Calculated properties

PBE run on ordered Mg0.5Zn0.5O (Cm) finished: conduction-band effective mass = 0.26 m₀
RPBE run on BaCaTi2O6 (P4mm) (remark: doubtful) finished: conduction-band effective mass = 0.72 m₀
PBE run on BaO2 (Pnma) finished: conduction-band effective mass = 0.95 m₀
PBE+D3(BJ) run on LiAlSi2N4 (I-4) finished: conduction-band effective mass = 0.41 m₀
r2SCAN run on ordered Hf0.5Ti0.5O2 (Pmn21), pressurized to 20 GPa (remark: doubtful) finished: conduction-band effective mass = 1.44 m₀
PBEsol run on MgZnSn2O6 (R3), on the lattice of CdZnSn2O6 finished: conduction-band effective mass = 0.20 m₀
PBEsol+U run on Ba2SrZr3O9 (Pmm2) finished: conduction-band effective mass = 0.50 m₀
PBEsol run on LiBiO3 (R-3) finished: conduction-band effective mass = 0.36 m₀
PBEsol run on Si3CO8 (C2), -1.5% (001) biaxial strain finished: conduction-band effective mass = 0.52 m₀
r2SCAN run on Pb3HgS4 (P3m1) finished: conduction-band effective mass = 0.20 m₀
r2SCAN run on ordered Mg0.25Cd0.75Se (Amm2), -3% axial strain in the [100] direction finished: conduction-band effective mass = 0.13 m₀
LDA run on ordered Ge0.5Si0.5O2 (C2) finished: conduction-band effective mass = 0.62 m₀
LDA run on ordered ZnS0.2Te0.8 (R3m) finished: conduction-band effective mass = 0.12 m₀
LDA run on InGaAl2O6 (Cm), -1.5% (010) biaxial strain finished: conduction-band effective mass = 0.31 m₀
PBE run on PbAl2ZrO6 (R32) (remark: doubtful) finished: conduction-band effective mass = 1.80 m₀
PBE run on Ba2TiSnO6 (Amm2), -1% axial strain in the [001] direction finished: conduction-band effective mass = 0.41 m₀
PBE+D3(BJ) run on SnPtS4 (P2/m) finished: conduction-band effective mass = 0.54 m₀
PBEsol run on YLuH6O6 (P-6) finished: conduction-band effective mass = 0.51 m₀
PBEsol run on Pb2HfTiO6 (I4mm) (remark: doubtful) finished: conduction-band effective mass = 0.86 m₀
r2SCAN+rVV10 run on CdSnGe2O7 (C2), -2.4% biaxial strain in the (001) plane finished: conduction-band effective mass = 0.27 m₀
r2SCAN run on Sn2SbVO6 (Amm2) finished: conduction-band effective mass = 0.71 m₀
rVV10 run on LuIn2GaO6 (P-6m2) finished: conduction-band effective mass = 0.19 m₀
PBE run on Cs2LiBiBr6 (Fm-3m) finished: conduction-band effective mass = 0.50 m₀
PW91+U run on Sr2ZrTiO6 (P4mm) finished: conduction-band effective mass = 0.67 m₀
rSCAN run on AgCrO2 (P2/m) finished: conduction-band effective mass = 0.89 m₀
PBEsol run on ordered AgCl0.6I0.4 (Immm), +2% (001) biaxial strain finished: conduction-band effective mass = 0.20 m₀
PBE run on Hf2S3O (P21), +1.2% (001) biaxial strain finished: conduction-band effective mass = 0.91 m₀
r2SCAN run on Ba3HfTi2O9 (Amm2) finished: conduction-band effective mass = 0.97 m₀
rSCAN run on MgO (Fm-3m), +1.5% axial strain in the [111] direction finished: conduction-band effective mass = 0.34 m₀
PBEsol+U+D3 run on AgSO3 (P21/m) finished: conduction-band effective mass = 0.84 m₀
PBE run on beta-Si3N4, +2% biaxial strain parallel to (0001), zero out-of-plane strain (remark: doubtful) finished: conduction-band effective mass = 0.73 m₀; vs observed: Si3N4 (amorphous): electron mass = 0.5 m_e (film, approximate value)
PBE run on ordered Ga0.5Al0.5N (P3m1), +1% axial strain in the [1-100] direction finished: conduction-band effective mass = 0.23 m₀